First-principles data

When a single Mo adatom on the Cu(111) surface alloy with 25 at.% Cr in the outermost layer is calculated with transition-state theory on RPBE with PBEsol's prefactor (remark: not checked against measurements; the search for paths was incomplete; functionals disagree on its spin; the added element's arrangement is assumed), the single-path hopping rate in the most favourable direction at 25 °C is 0.17 s⁻¹, the single-path hopping rate in the most favourable direction at 100 °C is 72 s⁻¹, the single-path hopping rate in the most favourable direction at 250 °C is 73000 s⁻¹ and the single-path hopping rate in the most favourable direction at 400 °C is 3.4e+06 s⁻¹. We ran r²SCAN+rVV10 on one Ga atom on free-standing monolayer 1H-MoTe2 with one Te vacancy in the upper face (remark: not checked against measurements) and found that its energy barrier for penetration through the sheet from above, measured from the landing site is 3.46 eV and its ΔE‡ for upward passage through the sheet, relative to the landing site on the lower face is 1.79 eV. When O-vacancy defect near the interface between Al2O3 and Si(001) (1.0 Å deep in amorphous Al2O3, measured from interface 2, the lower (001) face of Si, at a site with 2 Al and 1 Si nearest neighbours) is calculated with HSE06 (remark: one site in one model), the total spin magnetization in charge state +1 is 1 μB, the closest Si···Al approach across the vacancy at charge state +1 is 2.98 Å and the largest local magnetic moment by Hirshfeld analysis, on Si, charge state +1 is 0.51 μB. We ran DD-PBE0 on HSE06 geometries on a complex of a substitutional platinum dopant and a substitutional tin dopant (Pt_Si–Sn_Si) in diamond cubic elemental silicon (charge +1, spin 1/2, about Cs symmetry, nucleus: Si with 3 Si at 2.34 to 2.36 Å and 1 Pt at 2.35 Å, with the most spin) (remark: the isotropic part lacks core polarization) and found that its ²⁹Si isotropic hf coupling (Axx + Ayy + Azz)/3 is -49.7 MHz and its ²⁹Si anisotropic hyperfine parameter b (with A∥ = a + 2b) is -24.2 MHz. We ran harmonic transition-state theory on rev-vdW-DF2 on Rh(CO)_ads → Rh_ads + CO_ads on rhodium (100) (remark: this method missed its lab check on barriers) and found that its base-10 logarithm of the forward reaction rate constant in s⁻¹ at 200 °C is 10.5, its base-10 logarithm of the forward reaction rate constant in s⁻¹ at 300 °C is 11.0, its base-10 logarithm of the forward reaction rate constant in s⁻¹ at 400 °C is 11.3 and its log10 of the backward rate constant in site⁻¹ s⁻¹ at 300 °C and unit coverages is 9.7. We ran HSE06 on r²SCAN geometries on an O atom (neighbours Ga at 1.80 Å (which has 3 O), Ga at 1.91 Å (4 O), Zn at 1.96 Å (4 O); 4.36 Å from the defect) at an O vacancy holding one H (charge 0; as H on metal; the missing O was bonded to 2 In and 2 Zn; nearest metals In at 2.0 Å, Zn at 2.2 Å, Zn at 2.2 Å, In at 2.2 Å and Ga at 2.7 Å) in low-density amorphous structure of InGaZnO4 at 5.24 grams per cubic centimetre (remark: not checked against measurements; a learned potential made the glass; it may ionize in a larger cell; this form is never the stable one in HSE06) and found that its contact hyperfine parameter for O-17 is -48.2 MHz, its ¹⁷O hyperfine principal value (smallest in magnitude) is -33.6 MHz, its principal ¹⁷O hyperfine coupling constant of intermediate magnitude is -33.8 MHz and its largest-magnitude principal component of the oxygen-17 hyperfine interaction is -77.3 MHz. We ran HSE06 on a Ge dangling bond with mixed back-bonding (two Si, one Ge) near SiO2-covered relaxed Si0.5Ge0.5(001) (0.5 Å into the Si0.5Ge0.5 from interface 2, total charge 0, reaction: Ge-H + H′2 → Ge-H′ + HH′) (remark: one path at one site in one model; this method missed its lab check) and found that its EIS − [E(neutral passivated site) + E(H2, gas)] is 0.33 eV, its energy of the activated complex (ref. charge-neutral passivated site alone and free H2) is 2.53 eV and its EFS relative to isolated neutral passivated site + H2(g) is 0.33 eV. We ran r2SCAN on an In atom (bonded to 5 O at 2.06 to 2.19 Å) in amorphous In-Zn-O with In:Zn = 1:3 (melt-quench model no. 7, without defects) (remark: such values missed their lab check, which had only other elements; a learned potential made the glass) and found that its QCC C_Q for In-115 is 178 MHz and its ηQ is 0.11. When the reaction CH3CH(CH3)OH* → CH3C(CH3)OH* + H* on Ru(0001) precovered with 1.3 dmbd per nm² (1.59 nm² cell, dmbd: 2,3-dimethylbutadiene) is calculated with r²SCAN+rVV10//rev-vdW-DF2 (remark: the same calculation in rev-vdW-DF2 missed its lab check on clean surfaces' barriers), the activation barrier relative to the adsorbed reactant is 0.77 eV. We ran ωB97M-V//r²SCAN+rVV10 on the ligand transfer O* + SOF2 → O-SOF* + F*, which hands F to a top Si atom (originally bonded to 4 O) on amorphous SiO2 presenting 1.4 free OH per nm² (1.45 nm^2 surface supercell) (remark: not checked against measurements; one patch of a glass that a learned potential made; the site is in a strained three-membered ring; the surface is metastable, as it has a lower form) and found that its intrinsic activation energy (relative to the adsorbed reactant) is 1.47 eV, its saddle-point energy relative to the separated reactants is 0.98 eV, its reverse activation barrier, Ea,rev is 2.85 eV and its overall activation energy, taken as the largest climb from any state to a later one is 1.47 eV. When an O atom (bonded to 2 Ga and 1 Zn; 2.65 Å from the defect) at an O vacancy (charge +2; the missing O was bonded to 1 In, 2 Ga and 1 Zn; nearest metals Zn at 2.2 Å, Ga at 2.3 Å, Ga at 2.3 Å, In at 2.5 Å and Ga at 3.3 Å) in amorphous In-Ga-Zn oxide (In:Ga:Zn = 2:3:1) is calculated with HSE06 on r²SCAN geometries (remark: such values missed their lab check; a learned potential made the glass; includes a lasting rearrangement of the glass), the nuclear quadrupole coupling constant C_Q of ¹⁷O is 5.34 MHz. When adsorbed H2O2 on Ir(111) with preadsorbed CH2CHCH2 at 2.9 per nm² (cell cross-section 1.03 nm^2) is calculated with rev-vdW-DF2, the net charge of the adsorbed species by Bader analysis is -0.10 e, the ΔΦ_ads is 0.58 eV and the highest-frequency harmonic mode of the adsorbate is 3229 1/cm.